compound	space group	theory	remark	result
LiCdAs	P63mc	r²SCAN	doubtful: the gap is so narrow that the bands may be inverted	hole conductivity effective mass (directional harmonic mean) 0.114 m₀
Cd2Zn5Te7	R3m	r²SCAN	-	hole conductivity effective mass (directional harmonic mean) 0.309 m₀
NaICl6	R-3	GGA-PBEsol	doubtful	hole conductivity effective mass (directional harmonic mean) 4.614 m₀
Sc2S2Se	Immm	r²SCAN	-	hole conductivity effective mass (directional harmonic mean) 0.353 m₀
YTlSe2	P63/mmc	r²SCAN	-	hole conductivity effective mass (directional harmonic mean) 0.294 m₀
LaSeCl	F-43m	GGA-PBEsol	doubtful	hole conductivity effective mass (directional harmonic mean) 0.829 m₀
ordered Cs0.5K1.5AuP	Pm	r²SCAN	doubtful	hole conductivity effective mass (directional harmonic mean) 2.280 m₀
YIn2Ga2N5	Imm2	r²SCAN	-	hole conductivity effective mass (directional harmonic mean) 0.588 m₀
ordered BeSe0.75S0.25	I4mm	r²SCAN+D3(BJ)	-	hole conductivity effective mass (directional harmonic mean) 0.517 m₀; maximum phonon frequency at Γ (simulation cell) 650.0 cm^-1; energy of mixing ΔE_mix (reference states: BeSe and BeS, both in space group P4/nmm) 3.431 meV atom⁻¹
Ga4AlP5	I-4m2	TASK	-	hole conductivity effective mass (directional harmonic mean) 0.272 m₀
BeSnPAs	I212121	GGA-PBEsol	-	hole conductivity effective mass (directional harmonic mean) 0.179 m₀; shear modulus (VRH average) 46.66 GPa; E_VRH 115.2 GPa; Poisson's ratio (Voigt–Reuss–Hill average) 0.235; isotropic aggregate VP 5.358 km s⁻¹; transverse wave speed cT in a polycrystalline solid 3.154 km s⁻¹
ZnAlPO	Pca21	r²SCAN	-	hole conductivity effective mass (directional harmonic mean) 0.798 m₀; maximum phonon frequency at Γ (simulation cell) 641.8 cm^-1
ordered ZnGa0.5Al1.5O4	R-3m	GGA-PBEsol	doubtful	hole conductivity effective mass (directional harmonic mean) 0.851 m₀
MnAlSi	Pnma	HLE16	doubtful	hole conductivity effective mass (directional harmonic mean) 1.498 m₀
Cd6TiO8	Fm-3m	PBEsol+U	doubtful: the gap is so narrow that the bands may be inverted	hole conductivity effective mass (directional harmonic mean) 0.827 m₀
CsCdP	P63/mmc	r²SCAN	-	hole conductivity effective mass (directional harmonic mean) 0.138 m₀